Calculated properties

Formula & System & Functional & Remark & Result \\
\hline
OH-terminated amorphous SiO$_{2}$ (4.1 OH nm⁻²) & reaction O-[C3H9Si]* + HfCpCl3 → O-Hf(C5H5)Cl2* + [C3H9Si]Cl (HfCpCl3 = trichloro(cyclopentadienyl)hafnium) at a full inhibitor layer of (dimethylamino)trimethylsilane (bound by SiMe3(NMe2) + H* → SiC3H9* + C2H7N; 2.8 per nm²), surface cell area 1.45 nm² & optB88-vdW//r2SCAN+rVV10 & not checked against measurements; one patch of a glass that a learned potential made; the slab has a lower form & transition-state energy (relative to the separated reactants) 1.17 eV; activation barrier (from the adsorbed state) 1.93 eV; reaction energy (from the separated reactants to the adsorbed products) -0.05 eV; reaction energy (from the separated reactants to the separated products) 0.28 eV \\
free pair of neutral selenium and iridium atoms & lowest electronic state found, classical scattering, repulsive part of the potential, Se projectile on a stationary Ir target, lab-frame energy & scalar-relativistic r2SCAN & not checked against measurements & nuclear stopping cross section (at 141 eV) 274 eV Å²; nuclear stopping cross section (at 423 eV) 547 eV Å²; nuclear stopping cross section (at 1411 eV) 1040 eV Å²; nuclear stopping cross section (at 4233 eV) 1730 eV Å² \\
amorphous InZnO_x (In/Zn = 1/1) & O atom (neighbours Zn at 1.94 Å (which has 3 O), Zn at 2.03 Å (4 O), Zn at 2.04 Å (4 O), In at 2.10 Å (5 O); 1.7 Å from the defect) at an O vacancy (charge +2; the missing O was bonded to 1 In and 3 Zn; nearest metals Zn at 2.0 Å, Zn at 2.2 Å, Zn at 2.5 Å, In at 2.6 Å and Zn at 3.4 Å), 1 eV smearing, energy calibration from the experimental ZnO peak position & LAK with a full core hole on r2SCAN geometries & not checked against measurements; a learned potential made the glass & peak cross-section of the O K-edge absorption (1st of 3 peaks) 1.11 Mb; peak cross-section of the O K-edge absorption (2nd of 3 peaks) 0.80 Mb; peak cross-section of the O K-edge absorption (3rd of 3 peaks) 0.52 Mb \\
Si–O bond cleavage in Si(OH)$_{3}$-OSi(OH)$_{3}$ (a cluster model of SiO$_{2}$) by HF$_{2}$⁻ in aqueous solution & plus 2 explicit H2O, etchant conc. 1 M, proceeding associatively & B3LYP-D4/C-PCM & this method missed its lab check & Gibbs energy rise at 25 °C (between the two points that set ωB97M-V's barrier) 55.9 kJ/mol \\
CH4 adsorbed on amorphous InGaZnO4 with 6.9 OH per nm² & coverage 0.86 per nm², intact & r2SCAN+rVV10 & one small patch, and a learned potential made the glass; the surface is metastable, as it has a lower form & net Bader charge on the adsorbate 0.00 e; vacuum level shift on adsorption 0.09 eV \\
reaction Ni(Me-amd)* + H* → Ni* + HMe-amd* on Ni/Si-terminated NiSi(111) & HMe-amd: N,N'-dimethylacetamidine, Me-amd: N,N'-dimethylacetamidinate & rev-vdW-DF2 & this method puts whole depositions too far uphill & reaction energy (each species adsorbed separately) 0.25 eV \\
h-AlN (layers fixed flat) with 16.7% B on the cation sublattice in fully substituted c-axis columns & variable-cell relaxation to zero stress, Al$_{40}$B$_{8}$N$_{48}$ supercell & PBEsol & not checked against measurements & lattice constant a 3.155 Å; lattice constant c 4.278 Å \\
In$_{2}$O$_{3}$ (amorphous) & O atom (bonded to 4 In; 3.69 Å from the defect) at interstitial H (charge +1; as a hydroxyl; nearest metals In at 2.6 Å, In at 2.6 Å, In at 2.8 Å, In at 2.8 Å and In at 3.5 Å) & r2SCAN & not checked against measurements; a learned potential made the glass; without the cell's charged background, about 0.2 eV higher per unit of positive charge; with the core hole its sign may differ & initial-state O 1s binding-energy shift (relative to its element's mean in the defect-free film) -0.16 eV; initial-state O 1s binding-energy shift (relative to the same atom without the defect) 0.08 eV \\
gas-phase ligand exchange between BCl$_{3}$ and Zn(C$_{2}$H$_{5}$)$_{2}$ to form BCl$_{2}$CH$_{2}$CH$_{3}$ and Zn(C$_{2}$H$_{5}$)Cl & - & ωB97M-V//ωB97X-D3(BJ) & not checked against measurements & reaction enthalpy at 298 K -114.2 kJ/mol; Gibbs energy of reaction at 100 °C and 1 bar -116.2 kJ/mol; Gibbs energy of reaction at 200 °C and 1 bar -116.8 kJ/mol; Gibbs energy of reaction at 300 °C and 1 bar -117.3 kJ/mol; Gibbs energy of reaction at 400 °C and 1 bar -117.8 kJ/mol \\
GaBr$_{2}$⁻ formation by electron attachment to gas-phase GaBr$_{3}$ with loss of a neutral bromine atom & - & ωB97M-V//ωB97X-D3(BJ) & not checked against measurements & thermochemical threshold energy at 0 K 0.23 eV \\
amorphous InZnO_x (In/Zn = 1/5) & O atom (bonded to 2 In and 2 Zn; 3.10 Å from the defect) at an O vacancy (charge +2; the missing O was bonded to 3 In; nearest metals In at 2.1 Å, In at 2.3 Å, In at 2.9 Å, Zn at 2.9 Å and Zn at 3.1 Å) & LAK on r2SCAN geometries & such values missed their lab check; a learned potential made the glass; includes a lasting rearrangement of the glass & quadrupole coupling C_Q of ¹⁷O -1.80 MHz \\
WOCl$_{4}$(a) → WOCl$_{3}$(a) + Cl(a) on the W(110) facet & - & harmonic transition-state theory on optB88-vdW//rev-vdW-DF2 & the same calculation in rev-vdW-DF2 missed its lab check on barriers; it probably has a faster way to split; no saddle, as the path falls straight to the products & log10 of the backward rate constant in s⁻¹ (300 °C, per site at unit coverages) 2.5; log10 of the reaction probability per collision from the gas (300 °C) 0.0 \\
the reaction H2* + F* → HF* + H* on Rh(111) & - & rev-vdW-DF2 & not checked against measurements & reaction energy (each species adsorbed separately) -0.36 eV \\
Si nitride Si-N scission by H$_{3}$PO$_{4}$ (Si(NHSiH$_{3}$)$_{2}$(NH$_{2}$)-NH$_{2}$ cluster, aqueous phase) & plus 3 explicit H2O, etchant conc. 1 M, proceeding associatively & r2SCAN-D4/SMD//B3LYP-D4 & this method missed its lab check; ωB97M-V's Si-N barriers are far below those from measured etch rates & Gibbs energy barrier at 25 °C (largest rise from the reactants or any minimum reached first) 21.7 kJ/mol; log10 of the Eyring rate per bond in s⁻¹ (25 °C, 1 mol/L of etchant) 9.0 \\
amorphous InZnO_x (In/Zn = 5/1) & Zn atom (bonded to 4 O; 2.95 Å from the defect) at interstitial H (charge -1; as H on metal; nearest metals In at 1.9 Å, In at 2.3 Å, Zn at 2.6 Å, Zn at 2.9 Å and In at 3.2 Å) & r2SCAN & such values missed their lab check; a learned potential made the glass; usually not the lowest form at this charge & quadrupole coupling C_Q of ⁶⁷Zn 25.4 MHz; field-gradient asymmetry η 0.78 \\
bare Cu(111) surface & surface Cu atom (bonded to 9 Cu, and to Cl of the adsorbate; level with the adsorbate-free surface's top heavy atom; one of 4 alike) beside reacted SiMeCl3 (split into CH3Cl2Si (on Cu) and Cl (on Cu)), adsorbate coverage of 1.14 per nm² & RPBE ΔSCF on r2SCAN+rVV10 geometries & its lab check passed, but had no case like this; other products may be lower & core-level Cu 2p3/2 binding energy (from the Fermi level, calibrated to one measured line) 932.60 eV; core-level Cu 2p3/2 binding-energy shift (relative to the substrate's own line) -0.21 eV \\